1. Sb/GaN(10-10) (single adatom, bare surface): transition-state theory on r2SCAN+rVV10 (remark: this method missed its lab check on barriers; the search for paths was incomplete; a saddle lies slightly off the traced path; assumes that the spin changes freely along the path; the prefactor is assumed, and may be tenfold off) hop frequency per pathway in the second easiest direction at 25 °C 1.2e-15 s⁻¹, hop frequency per pathway in the second easiest direction at 100 °C 3.6e-10 s⁻¹, hop frequency per pathway in the second easiest direction at 250 °C 0.00066 s⁻¹, hop frequency per pathway in the second easiest direction at 400 °C 2.0 s⁻¹
2. single Ta adatom on 3% biaxially tensile-strained Cu(110): transition-state theory on RPBE with r2SCAN+rVV10's prefactor (remark: not checked against measurements; the adatom is metastable, as it's lower once it enters or rearranges the surface) hop frequency per pathway in the second easiest direction at 25 °C 4.8e-17 s⁻¹, hop frequency per pathway in the second easiest direction at 100 °C 2.7e-11 s⁻¹, hop frequency per pathway in the second easiest direction at 250 °C 9.8e-05 s⁻¹, hop frequency per pathway in the second easiest direction at 400 °C 0.42 s⁻¹